DFT results

NiCo3 [Pm-3m]; OFR2; heat of formation -0.01 eV/atom
In3B3As2Sb4 [P3m1]; DFT-PBEsol; heat of formation 0.28 eV/atom
NbMo7C4 [P3m1]; DFT-PBEsol; heat of formation -0.21 eV/atom
InY₂Ag [P4/mmm]; vdW-DF3-opt1; heat of formation -0.48 eV/atom
MgPtTe [F4̄3m]; PET-MAD-S 1.6 (machine-learned potential); heat of formation -0.73 eV/atom
Sc₂SnSe₂S₂ [Cm]; SOGGA; heat of formation -1.37 eV/atom
CaMg₂S₃ [Immm]; PET-OMAD-S (machine-learned potential); heat of formation -1.71 eV/atom
PbSWO₆ [P3]; hybrid DFT (HSE06); heat of formation -1.57 eV/atom
BaPtZnGa₂ [I4̄m2]; DFT (r2SCAN); heat of formation -0.59 eV/atom
BaCaZnIn [F4̄3m]; DFT (r2SCAN); heat of formation -0.34 eV/atom
Sc₈Si₃C₃ [C2]; DFT (r2SCAN); heat of formation -0.62 eV/atom
Hf₂CrN [P6₃/mmc]; DFT (r2SCAN) (remark: not the ground state); heat of formation -0.77 eV/atom
LuTaN₂O [Ima2]; DFT-PBEsol; heat of formation -1.97 eV/atom
calcium hafnate [C2/m]; DFT-PBEsol; heat of formation -3.34 eV/atom; vs experimental value: CaHfO3 (Pnma): formation enthalpy -433 kcal/mol (298 K)
Mg2PbGeAs4 [I-4]; DFT-PBEsol; heat of formation -0.16 eV/atom
Ga2Al2As3Sb [Fmm2]; SCAN (remark: doubtful: it includes the strain energy of another functional's geometry); heat of formation -0.39 eV/atom
MoZr₂N [Immm]; hybrid DFT (HSE06); heat of formation -0.68 eV/atom
Zn₃CdO₄ [Pmmm]; vdW-DF2; heat of formation -1.38 eV/atom
CaRuCoAs₂ [I4̄m2]; hybrid DFT (HSE06) (remark: doubtful: it relaxed to a cell whose proportions differ from the given one's by over 8%); heat of formation -0.60 eV/atom
TiPtZn [P4/nmm]; r2SCAN+SOC; heat of formation -0.58 eV/atom
YLuNi₂Sb₂ [P4̄m2], m/n superlattice, m = 2, n = 2; DFT (r2SCAN); heat of formation -0.98 eV/atom
GeSi₃C₄ [P4̄m2]; DFT (LDA); heat of formation -0.11 eV/atom
TiGeO₄ [I4̄m2]; mBEEF; heat of formation -2.56 eV/atom
AgCuZnPbSe₄ [I4̄]; DFT (LDA) (remark: doubtful: it includes the strain energy of another functional's geometry); heat of formation -0.24 eV/atom